{"formula": "ZrPt2Cu", "sg": "P4/mmm", "xc": "DFT-r2SCAN", "magnetic moment [μB per atom]": 0.00}
{"formula": "FeTaSi", "sg": "Pnma", "xc": "DFT-r2SCAN", "magnetic moment [μB per atom]": 0.00}
{"formula": "NiLaSb", "sg": "P63/mmc", "xc": "DFT (LDA)", "magnetic moment [μB per atom]": 0.00}
{"formula": "SrNi2Ge", "sg": "P63/mmc", "xc": "DFT-r2SCAN", "magnetic moment [μB per atom]": 0.00}
{"formula": "α-MnS", "sg": "Fm-3m", "xc": "DFT-r2SCAN", "magnetic moment [μB per atom]": 0.00}
{"formula": "thortveitite-type In2Ge2O7", "sg": "C2/m", "xc": "DFT-HSE06", "magnetic moment [μB per atom]": 0.00}
{"formula": "Ca2CN2I2", "sg": "C2/m", "xc": "r²SCAN+rVV10", "magnetic moment [μB per atom]": 0.00}
{"formula": "W4TaSi10", "sg": "I4/mmm", "xc": "DFT-r2SCAN", "magnetic moment [μB per atom]": 0.00}
{"formula": "Be2SrK2F8", "sg": "R-3m", "xc": "DFT-r2SCAN", "magnetic moment [μB per atom]": 0.00}
{"formula": "Pd13Ga2", "sg": "P-1", "xc": "DFT-r2SCAN", "magnetic moment [μB per atom]": 0.00}
{"formula": "AlRbO2", "sg": "Fd-3m", "xc": "DFT-r2SCAN", "magnetic moment [μB per atom]": 0.00}
{"formula": "GdAsO3", "sg": "P21/c", "xc": "DFT-r2SCAN", "remark": "the magnetic order is undecided", "magnetic moment [μB per atom]": 1.40}
{"formula": "VHfH4", "sg": "P4/mmm", "xc": "DFT-r2SCAN", "magnetic moment [μB per atom]": 0.31}
{"formula": "klockmannite CuSe", "xc": "DFT-r2SCAN", "magnetic moment [μB per atom]": 0.00}
{"formula": "Al3Pd4Ge", "sg": "R3", "xc": "DFT-r2SCAN", "magnetic moment [μB per atom]": 0.00}
{"formula": "InCu2Se2S", "sg": "Cmc21", "xc": "DFT-r2SCAN", "magnetic moment [μB per atom]": 0.00}
{"formula": "Cu3BiO6", "sg": "Cmmm", "xc": "DFT-r2SCAN", "magnetic moment [μB per atom]": 0.40}
{"formula": "Ta11Al4", "sg": "P2/m", "xc": "DFT-r2SCAN", "magnetic moment [μB per atom]": 0.00}
{"formula": "NbCoO4", "sg": "C2/m", "xc": "DFT-r2SCAN", "magnetic moment [μB per atom]": 0.00}
{"formula": "half-Heusler SnPtTi", "xc": "r²SCAN+rVV10", "magnetic moment [μB per atom]": 0.00}
{"formula": "ordered Sn0.75Ge0.25", "sg": "P-4m2", "xc": "DFT-r2SCAN", "magnetic moment [μB per atom]": 0.00}
{"formula": "Ag2ZnSiTe4", "sg": "I-4", "xc": "DFT-r2SCAN", "magnetic moment [μB per atom]": 0.00}
{"formula": "Hg3Se2F2", "sg": "I213", "xc": "r²SCAN+rVV10", "magnetic moment [μB per atom]": 0.00}
{"formula": "Ti3Ta2B6", "sg": "Cmmm", "xc": "DFT-r2SCAN", "magnetic moment [μB per atom]": 0.00}